{"compound": "Sb2SSeTe", "space_group": "Cm", "system": "two-dimensional structure, 1L", "method": "rVV10", "cleavage energy Ecl [J/m^2]": 0.41}
{"compound": "Y8FeGa2 (110)", "space_group": "C2/m", "system": "t_film = 4.8 Å", "method": "r²SCAN+rVV10", "surface energy [J/m^2]": 1.03}
{"compound": "In3Ga2ScN6", "space_group": "Pmm2", "method": "MACE-MPA-0 (machine-learned potential)", "compression modulus [GPa]": 129}
{"compound": "GaAl3As2Sb2", "space_group": "P3m1", "method": "PET-OMAD-S (machine-learned potential)", "remark": "without LO-TO splitting", "maximum zone-center phonon frequency (no LO-TO splitting) [cm⁻¹]": 348}
{"compound": "PbSn2ZnSe4", "space_group": "P2/m", "method": "DFT-r2SCAN", "DOS near EF (about ±0.4 eV) [states/eV per atom]": 0.122}
{"compound": "Ba2Pt6AlP (11-20)", "space_group": "R-3m", "system": "t_film = 13.1 Å", "method": "SOGGA", "DOS near EF (about ±0.2 eV) [states/eV per atom]": 0.465}
{"compound": "Na2CdTiO4", "space_group": "I-4", "system": "phosphorus on the oxygen site (P_O), substituted fraction x = 1/16", "method": "r²SCAN+D3(BJ)-ATM", "cell spin magnetic moment [μB]": 1, "highest spin moment of any atom [μB]": 0.486}
{"compound": "CaYRhGa (010)", "space_group": "Amm2", "system": "t_film = 4.0 Å", "method": "DFT-r2SCAN", "mean nearest-neighbour distance [angstrom]": 2.636, "distance between the top and bottom atomic planes of the slab [angstrom]": 2.743, "shortest interatomic contact [angstrom]": 2.461}